First-principles data

Q: What does hybrid DFT (HSE06) give for near-interface C_Si in SiO₂/4H-SiC (polar faces) (SiO₂ on Si-face 4H-SiC(0001), interface 1, 5.8 Å deep in the 4H-SiC, site with 4 C neighbours) (remark: one site in one model)?
A: The net spin moment (charge state +1) is 1 μB, the length of the C atom's shortest bond, to C (charge state +1) is 1.497 Å, the intrinsic atomic orbital (IAO) charge of the C atom (charge state +1) is 0.20 e and the largest Hirshfeld spin of one atom, on C (charge state +1) is 0.53 μB.

Q: What does transition-state theory on rev-vdW-DF2//r²SCAN+rVV10 give for the reaction MoO2Cl2 → MoOCl2* + O* on bare (110) face of NiAl (10 Pa gas pressure, 0.92 nm² cell) (remark: this method missed its lab check on sticking probabilities; a structure isn't fully relaxed; other bonds change too; with estimated vibrations)?
A: The log10 of the rate constant of the reaction from the adsorbed state in s⁻¹ (250 °C) is 5.8.

Task: estimate the DFT (LDA) result for polar orthorhombic (Pca21) Hf0.5Zr0.5O2 with Mg on 3.12% of the cation sites and compensating vacancies on 1.56% of the O sites ((111) film at +3% biaxial strain, one quasi-random Zr16Hf15MgO63 cell, uniform polarization reversal with the polar and spacer layers swapping roles) (remark: not checked against measurements).
Answer: energy of the reversed state relative to the start, with the dopants left in place 12.0 meV per formula unit and spontaneous polarization (half the charge switched along c) 44.1 μC/cm²

Q: What does PBE0-D3(BJ)/SMD//B3LYP-D4 with 12 explicit outer waters give for the complex formation equilibrium C₅H₅N + [Ni(H₂O)₆]²⁺ ⇌ [Ni(C₅H₅N)(H₂O)₅]²⁺ + H₂O in aqueous medium (ligand, in any protonation state: pyridine) (remark: the same calculation in ωB97M-V/SMD missed its lab check; the method's mean absolute error on like measurements is 2.2 log units)?
A: The log10 of the binding constant at 25 °C is 6.9.

Q: What does RPBE on r²SCAN+rVV10 geometries give for one Ru atom on suspended single-layer 1H-WSe₂ with a pair of neighbouring V_Se in the upper face (remark: the same calculation in r2SCAN+rVV10 missed its lab check)?
A: The binding energy (at its deepest site, against the free atom, positive if bound) is 4.41 eV, the energy relative to the free atom (at the transition state for passing through) is -0.85 eV, the energy relative to an adatom on the pristine sheet (at its deepest site) is -2.81 eV and the energy relative to an adatom on the pristine sheet (at the transition state for passing through) is 0.75 eV.

Q: What does HSE06 (partly with r²SCAN force constants) + T-matrix and Boltzmann transport give for a Cr-on-In substitution in ZnInGaO₄ (indium gallium zinc oxide) [R3m] (ordered model, q = 0, 3 unpaired e⁻, defect density 1e20 cm⁻³, orientational average) (remark: the same calculation in r2SCAN missed its lab check; leaves out scattering by the defect's spin or reorientation; the real, disordered material conducts heat much less well)?
A: The lattice thermal conductivity at 200 K is 40.7 W/(m K), the lattice thermal conductivity at 400 K is 17.0 W/(m K) and the lattice thermal conductivity at 600 K is 10.7 W/(m K).

Q: What does DFT (r2SCAN) give for an O atom (bonded to 2 In, 1 Ga and 1 Zn at 1.99 to 2.26 Å) in amorphous In-Ga-Zn oxide (In:Ga:Zn = 3:2:1) (defect-free, quenched sample 1) (remark: such values missed their lab check; a learned potential made the glass)?
A: The quadrupole coupling C_Q of ¹⁷O is 2.11 MHz and the field-gradient asymmetry η is 0.87.

Q: What does DFT (r2SCAN) give for InAs (F-43m) at 6.25% Se occupancy of the As site (1.1×10²¹ Se atoms per cm³) (ordered doping with neutral centers, lattice parameters constrained to undoped r2SCAN+rVV10 values, excluding spin-orbit coupling) (remark: not checked against measurements)?
A: The band velocity relative to the undoped band's (corrected for the array's band folding, at the Fermi surface) is 1, the spectral weight kept by the unfolded band (at the Fermi surface) is 95 %, the share of the band on Se (at the Fermi surface) is 3.9 % and the share of the band on the replaced atom before doping (at the Fermi surface) is 2.8 %.

Task: estimate the ωB97M(2)//PBE0-D3(BJ) result for the gas-phase reaction [BMe2(OMe)]2 → 2 BMe2(OMe) (remark: not checked against measurements).
Answer: dissociation enthalpy at 298 K 24.9 kJ/mol

Q: What does HISS give for the •Ga≡N3 defect near the interface of SiO₂ on polar-face GaN (0.7 Å into the GaN from interface 1, the Ga face, (0001), of GaN against SiO2, total charge +1, reaction: Ga-H + H on an anion → bare Ga + H2) (remark: one path at one site in one model; an end point may not be fully relaxed; not checked against measurements)?
A: The energy of the initial state relative to the neutral dangling bond alone, H2 in the gas and a hole at the valence edge of GaN is -4.19 eV and the energy of the transition state relative to the neutral dangling bond alone, H2 in the gas and a hole at the valence edge of GaN is -3.55 eV.

Task: estimate the r²SCAN-D4/SMD//B3LYP-D4 with no outer waters result for the reaction [Ga(H₂O)₆]³⁺ + C₆H₅O₃⁻ ⇌ [Ga(C₆H₅O₃)(H₂O)₄]²⁺ + 2 H₂O in aqueous solution (ligand, in any protonation state: maltolate) (remark: the same calculation in ωB97M-V/SMD missed its lab check; the method's mean absolute error on like measurements is 8.8 log units).
Answer: log10 of the binding constant at 25 °C 26.0

Q: What does rev-vdW-DF2 give for adsorbed Al(CH₃)Cl on Rh(211) (remark: some starts fell apart, so it may be short-lived)?
A: The shortest bond from adsorbate Al to surface Rh is 2.50 Å, the shortest bond from adsorbate C to surface Rh is 2.13 Å, the shortest bond from adsorbate Cl to surface Rh is 2.49 Å, the Al-C bond length within the adsorbate is 2.38 Å, the longest C-H bond length within the adsorbate is 1.12 Å and the Al-Cl bond length within the adsorbate is 2.28 Å.

Q: What does DFT (r2SCAN) give for a nitrogen–silicon divacancy in β-silicon nitride (most stable geometry for each charge state) (remark: not checked against measurements)?
A: The lowest principal value of the elastic dipole (positive if it expands the crystal) (charge -1, Fermi level at the valence band top) is -23.3 eV, the middle principal value of the elastic dipole (positive if it expands the crystal) (charge -1, Fermi level at the valence band top) is -6.9 eV and the highest principal value of the elastic dipole (positive if it expands the crystal) (charge -1, Fermi level at the valence band top) is -4.2 eV.

Q: What does scalar-relativistic MP2 give for a neutral Ir atom interacting with a neutral Hg atom in vacuum (lowest-energy electronic solution found, vs. two non-interacting atoms) (remark: not checked against measurements; lacks spin-orbit coupling, which matters here)?
A: The interaction energy (1.2 Å apart) is 144.2 eV, the interaction energy (1.4 Å apart) is 61.10 eV, the interaction energy (1.5 Å apart) is 39.54 eV, the interaction energy (1.6 Å apart) is 25.29 eV, the interaction energy (1.8 Å apart) is 9.880 eV and the interaction energy (2.2 Å apart) is 0.757 eV.

Task: estimate the scalar-relativistic CCSD(T) result for a neutral Si atom interacting with a neutral Ga atom in vacuum (lowest-energy electronic solution found, vs. two non-interacting atoms) (remark: not checked against measurements).
Answer: interaction energy (2 Å apart) -1.307 eV and interaction energy (2.2 Å apart) -2.122 eV

Task: estimate the HSE06-D3(BJ)//r²SCAN+rVV10 result for the reaction Ru(dmbd)(CO)3 → Ru(dmbd)(CO)2* + CO (Ru(dmbd)(CO)3 = tricarbonyl(2,3-dimethylbutadiene)ruthenium) on amorphous Al2O3 with 7.2 OH per nm² (1.11 nm² cell) (remark: not checked against measurements; one patch of a glass that a learned potential made; the slab has a lower form).
Answer: reaction energy (from the separated reactants to the adsorbed products) 0.04 eV, reaction energy (from the separated reactants to the separated products) 0.23 eV and desorption energy of the gaseous product 0.19 eV

Task: estimate the hybrid DFT (HSE06) result for N on the Ga site in wurtzite gallium nitride (net magnetization 0 μB (q = 0), 1 μB (q = -1), metastable geometry for q = 0) (remark: such values missed their lab check).
Answer: emission width at 0 K (hole capture at charge -1) 0.38 eV

Task: estimate the ωB97M-V/C-PCM//B3LYP-D4 result for the aqueous cleavage of the Si-Si bond of Si(SiH3)F2-SiH3 (a cluster model of silicon) by HCl (3 further explicit waters, etchant at 1 mol/L, its parts already together, an alternative to the lowest path found, associative path) (remark: this method missed its lab check; rough, as a constrained structure stands in for a saddle).
Answer: Gibbs energy barrier at 25 °C (largest rise from the reactants or any minimum reached first) 133.2 kJ/mol

Task: estimate the transition-state theory on rev-vdW-DF2//r²SCAN+rVV10 result for the reaction HfCp(OMe)3 → C8H13HfO3* + H* (by C-H scission; HfCp(OMe)3 = (cyclopentadienyl)trimethoxohafnium) at a full inhibitor layer of acetic acid (bound by AcOH → C2H3O2* + ½ H2; 7.6 per nm²), less one molecule per cell, on bare Ru(0001) surface (10 Pa gas pressure, 1.57 nm² cell) (remark: not checked against measurements; assumes that the H is carried off; with estimated vibrations).
Answer: log10 of the net rate per site in s⁻¹, ignoring competing reactions (150 °C) -17.1, log10 of the net rate per site in s⁻¹, ignoring competing reactions (250 °C) -15.0 and log10 of the net rate per site in s⁻¹, ignoring competing reactions (350 °C) -13.6

Task: estimate the DFT (r2SCAN) result for SiO2 [P3121] (α-quartz structure, in shear on (01-11) along [-12-1-3], other stresses relaxed) (remark: the indices depend on the axes' setting, which may be turned 180° about c from the usual one).
Answer: strain energy (at 21% shear strain) 55.6 meV/atom, strain energy (at 24.5% shear strain) 77.5 meV/atom, strain energy (at 28% shear strain) 104.4 meV/atom, strain energy (at 31.5% shear strain) 136.4 meV/atom, strain energy (at 35% shear strain) 173.6 meV/atom and strain energy (at 38.5% shear strain) 216.0 meV/atom

Q: What does DFT (PBEsol) give for a Pt-on-Si substitution in CoSi₂ (cobalt disilicide) [Fm-3m] (remark: not checked against measurements)?
A: The formation energy relative to that of Pt's most stable site (extreme Co-rich limit, where a native defect costs no energy) is 1.50 eV, the formation energy relative to that of Pt's most stable site (extreme Si-rich limit, where a native defect costs no energy) is 2.78 eV and the formation energy relative to that of Pt's most stable site (chemical potentials midway between their two extremes) is 2.14 eV.

Task: estimate the HSE06 on r²SCAN+rVV10 geometries result for antipolar orthorhombic (Pbca) ZrO2 with Lu on 18.8% of the cation sites and compensating vacancies on 4.69% of the O sites (stress-free, one quasi-random Zr26Lu6O61 cell) (remark: not checked against measurements; the polar phase is strongly distorted; a more distorted form of the stress-free antipolar phase is lower).
Answer: energy relative to the polar Pca21 phase 1.3 meV per formula unit

Task: estimate the DFT (r2SCAN) result for a Zn atom (bonded to 4 O; 3.75 Å from the defect) at an O vacancy holding one H (charge +1; as H on metal; the missing O was bonded to 2 Ga and 2 Zn; nearest metals Ga at 1.8 Å, Zn at 2.0 Å, Ga at 2.5 Å, Zn at 2.7 Å and Zn at 2.9 Å) in amorphous Ga-Zn oxide (Ga:Zn = 1:1) (remark: such values missed their lab check; a learned potential made the glass).
Answer: quadrupole coupling C_Q of ⁶⁷Zn -21.0 MHz and field-gradient asymmetry η 0.42

Q: What does transition-state theory on r²SCAN+rVV10 give for the reaction [C4H4N]* + Mo(CO)6 → [C4H4N]Mo(CO)5* + CO at a full inhibitor layer of pyrrole (bound by pyrrole → C4H4N* + ½ H2; 4.6 per nm²) on bare Mo(110) (1.54 nm² cell, gas at 10 Pa) (remark: not checked against measurements; with estimated vibrations)?
A: The log10 of the net rate per site in s⁻¹, ignoring competing reactions (150 °C) is -7.7, the log10 of the net rate per site in s⁻¹, ignoring competing reactions (250 °C) is -6.9 and the log10 of the net rate per site in s⁻¹, ignoring competing reactions (350 °C) is -6.4.